TaRuRhNi in Pmmm
functional: r²SCAN
D(E) averaged from about 0.4 eV below to about 0.4 eV above EF: 0.773 states/eV per atom